Compound, Space group, Case, Method, Remark, Result, measured
huntite Mg3CaC4O12, -, "S incorporated on the O sublattice (S_{O}) (site 2 of 3), substituted fraction x = 1/24", HSE06, -, unit-cell edge length a 9.630 Å; unit-cell parameter c 7.980 Å; mean separation between the doped site and its nearest neighbour (NN) 1.686 Å; volume change per atom 4.333 %, -
GaAl5P3Sb3, Pmm2, -, HSEsol, -, computed energy band gap 0.65 eV, -
rhombohedral Pd2Y3, "R-3, rhombohedral", "neutral H interstitial (H_{i}), 30-atom supercell, Y-rich conditions", MS-PBEl, doubtful: it includes the strain energy of another functional's geometry, formation energy -0.79 eV, -
hexagonal ZnLaAsN, "P63mc, hexagonal", "(11-20) surface plane, 4.0-Å-thick slab", GAM, -, workfunction 3.91 eV, -
tetragonal GaRb4I5, "I4, tetragonal", "(110) surface plane, 15.9-Å-thick slab", SevenNet-0+D3(BJ) (machine-learned potential), -, surface energy γ 0.18 J/m2, -
orthorhombic ordered PbSe0.5Te0.5, "Pmmn, orthorhombic", "neutral Pb self-interstitial (Pb_{i}), 32-atom supercell, elemental reference states", r2SCAN, -, formation energy 2.22 eV, -
tetragonal ordered Hf0.5Zr2.5Ru2, "P4/mmm, tetragonal", "(110) surface plane, 4.6-Å-thick slab", r2SCAN, -, mean nearest-neighbour distance 2.635 Å; z_max − z_min of the slab's atomic positions 2.309 Å; separation of the closest pair of atoms 2.559 Å, -
SnTi5, -, "slab model of the (100) surface, ~8 Å thick, outermost Ti replaced by Nb", HSE06, -, workfunction 4.58 eV, -
tetragonal SnPd5Se, "P4/mmm, tetragonal", "neutral Pd vacancy defect (Vac_{Pd}) (11-fold site), periodic cell with 28 atoms", HSE06, -, D(E) averaged from about 0.4 eV below to about 0.4 eV above E_F 0.416 states/eV per atom, -
rhombohedral BiKSSe, "R3m, rhombohedral", "neutral antisite Se on the S sublattice (Se_{S}), 28-atom supercell, elemental reference states", r2SCAN+SOC, doubtful: it includes the strain energy of another functional's geometry, formation energy 0.07 eV, -
rhombohedral NiCoV2Si2, "R-3m, rhombohedral", -, PBEsol, -, formation enthalpy -0.14 eV per atom, -
BeCdSnSiP4, I-4, -, PBEsol, -, computed energy band gap 0.68 eV, -
rhombohedral Al4NiCo2Rh, "R-3m, rhombohedral", "(10-10) surface plane, 5.9-Å-thick slab", LDA, doubtful: it includes the strain energy of another functional's geometry, surface energy γ 2.69 J/m2, -
SnHf3Se6Te2, -, "As incorporated on the Te sublattice (As_{Te}) (next to 3 Hf) in a sheet, substituted fraction x = 1/6", HSE06, doubtful: it includes the strain energy of another functional's geometry, energy of substitution 1.34 eV, -
monoclinic SnHfSe2Te2, "C2/m, monoclinic", "(100) surface plane, 12.4-Å-thick slab", r2SCAN, -, workfunction 5.58 eV, -
orthorhombic InAuCa, "Pnma, orthorhombic", "(100) surface plane, 10.9-Å-thick slab", r2SCAN+D4, -, surface energy γ 0.99 J/m2, -
Pb5SSe2Te2, Immm, "(001) surface, 11.0 Å film", WC, -, conduction band minimum below the vacuum level 3.99 eV, -
orthorhombic Mn2CrSrF8, "Cmmm, orthorhombic", -, r2SCAN+rVV10, not the ground state, net magnetization 1.17 Bohr magnetons per atom, -
cubic ordered In0.75Ga0.25Bi, "P-43m, cubic", "Al incorporated on the Ga sublattice (Al_{Ga}), substituted fraction x = 1/4", r2SCAN+SOC, doubtful: it includes the strain energy of another functional's geometry, energy of substitution 0.07 eV, -
rhombohedral Sn4Ni2Co, "R-3m, rhombohedral", -, PBEsol, -, unit-cell edge length a 4.048 Å; unit-cell parameter c 26.46 Å, -
LiC2HO2, P-1, "(010) surface, 14.1 Å film", PBEsol, -, conduction band minimum below the vacuum level 3.32 eV, -
tetragonal ZnZr5, "P4/mmm, tetragonal", "(110) surface plane, 4.5-Å-thick slab", PBEsol, -, D(E) averaged from about 0.2 eV below to about 0.2 eV above E_F 1.274 states/eV per atom, -
tetragonal Sn2Rh, "I4/mcm, tetragonal", "Pd incorporated on the Rh sublattice (Pd_{Rh}), substituted fraction x = 1/8", r2SCAN+SOC, -, energy of substitution 0.21 eV, -
cubic MnMoWV, "F-43m, cubic", "neutral antisite W on the Mn sublattice (W_{Mn}), periodic cell with 32 atoms", r2SCAN, "doubtful: the moment doesn't fit the electron count, so bands are partly filled on this k-mesh", total spin moment per cell 3.446 Bohr magnetons; highest spin moment of any atom 1.972 Bohr magnetons, -
spinel Mg2SiO4, -, -, HSE06, -, computed energy band gap 7.01 eV, "Mg2SiO4 (forsterite, Pnma): band gap 8.7 eV (300 K, normal-incidence specular reflectance)"
tetragonal Sn2Rh2Sr, "I4/mmm, tetragonal", "(101) surface plane, 8.2-Å-thick slab", r2SCAN+SOC, -, surface energy γ 1.17 J/m2, -
tetragonal AlBN2, "P-4m2, tetragonal", "(100) surface plane, 12.6-Å-thick slab", HSE06, -, mean nearest-neighbour distance 1.661 Å; z_max − z_min of the slab's atomic positions 11.56 Å; separation of the closest pair of atoms 1.479 Å, -
skippenite (Bi2Se2Te), -, "Li incorporated on the Bi sublattice (Li_{Bi}), substituted fraction x = 1/14", r2SCAN+D3(BJ), -, unit-cell edge length a 4.199 Å; unit-cell parameter c 29.65 Å; mean dopant–neighbour distance over the 6 closest atoms 3.002 Å; volume change per atom -2.634 %, -
L12 Ir3Ti, "Pm-3m, cubic", -, r2SCAN+D3(BJ)+SOC, -, D(E) averaged from about 0.4 eV below to about 0.4 eV above E_F 0.670 states/eV per atom, -
rhombohedral In4HgAs4Se, "R3m, rhombohedral", "(11-20) surface plane, 8.6-Å-thick slab", HISS, -, computed E_g (direct) 1.742 eV, -
monoclinic InPdBa, "C2/m, monoclinic", -, r2SCAN, -, unit-cell edge length a 12.63 Å; unit-cell parameter b 4.737 Å; unit-cell parameter c 5.977 Å; D_calc 6.761 g cm⁻³; mean nearest-neighbour distance 2.825 Å; conventional unit-cell parameter β 100.0 degrees, -
tetragonal Mo3WNb, "I4mm, tetragonal", -, PBEsol, without LO-TO splitting, highest-frequency Γ mode without LO–TO splitting 260 cm-1, -